Compound & Symmetry & System & Method & Remark & Result \\
\hline
Sb$_2$Te$_3$ & R-3m, rhombohedral & - & PBE+D3(BJ) & - & second-order elastic constant C$_{44}$ 38.48 GPa \\
zinc-blende GaN & F-43m & +1.2% biaxial strain in the (110) plane & GFN1-xTB (tight binding) & - & softest optical mode frequency at q = 0 (negative if unstable) 393.8 cm^-1 \\
GeBi$_2$Se$_2$Te$_2$ & - & atomically thin sheet & DFT (r2SCAN) & doubtful: it includes the strain energy of another functional's geometry & ΔH$_f$ -0.2 eV per atom \\
TaNbRu2 & P4mm & at 8 GPa & DFT-PBEsol & doubtful: the average over energy may be far from the value at the Fermi level itself, and can even change the other way & DOS near E$_F$ (about ±0.4 eV) 0.859 states/eV per atom \\
NbLaBa$_2$O$_6$ & C2/m, monoclinic & +3% strain along the [001] axis, no transverse cell relaxation & vdW-DF-cx & - & strain energy per atom 9.884 meV/atom; uniaxial stress σ (positive in tension) 6.378 GPa \\
ZnPbSe$_2$ & R-3m, rhombohedral & - & PET-OMAD-S (machine-learned potential) & - & second-order elastic constant C$_{44}$ 26.04 GPa; Poisson's ratio (Voigt–Reuss–Hill average) 0.353; polycrystalline longitudinal sound velocity 3.372 km/s; transverse acoustic velocity v$_T$ in polycrystalline form 1.608 km/s; elastic Debye temperature θ$_D$ 189.6 K \\
InSeBr & Pnma, orthorhombic & - & PBE0@PBE & - & theoretical min. direct gap 2.648 eV \\
VTa$_3$O$_{10}$ & Pm, monoclinic & - & AM05 & - & theoretical min. direct gap 1.625 eV \\
TiCrSr$_2$O$_6$ & Fm-3m, cubic & - & DFT-PBEsol & - & net magnetic moment μ 0.2 μB/atom \\
Hg$_5$S$_4$Se & R3m, rhombohedral & - & Stillinger-Weber (force field) & - & cell volume per atom 26 Å^3/atom \\
TiBiO$_3$ & Pm-3m, cubic & - & PET-OMat-S (machine-learned potential) & - & shear modulus (VRH average) 57.75 GPa; VRH Young's modulus 156.4 GPa; second-order elastic constant C$_{11}$ 286.0 GPa; second-order elastic constant C$_{12}$ 126.0 GPa; second-order elastic constant C$_{44}$ 46.32 GPa; Poisson's ratio (Voigt–Reuss–Hill average) 0.355 \\
GaS & - & atomically thin sheet & rev-vdW-DF2 & doubtful: the cell isn't fully relaxed & conduction band minimum below the vacuum level 4.0 eV \\